DFT results

## rhombohedral Na2LiSbCl6 (space group R3)
r2SCAN+rVV10 results
average Bader charge of Na: 0.88 e
average Bader charge of Li: 0.92 e
average Bader charge of Sb: 1.70 e
average Bader charge of Cl: -0.73 e

## orthorhombic Zr4IrN2 (zirconium iridium nitride) (space group Cmcm)
r2SCAN results
average Bader charge of Zr: 1.62 e
average Bader charge of Ir: -2.58 e
average Bader charge of N: -1.95 e

## tetragonal K3Nb(O2)4 (space group I-42m)
r2SCAN results
average Bader charge of K: 0.88 e
average Bader charge of Nb: 2.76 e
average Bader charge of O: -0.68 e

## TlBaMnCl5 (space group C2/c)
r2SCAN+U+rVV10 results
average Bader charge of Tl: 0.78 e
average Bader charge of Ba: 1.62 e
average Bader charge of Mn: 1.42 e
average Bader charge of Cl: -0.76 e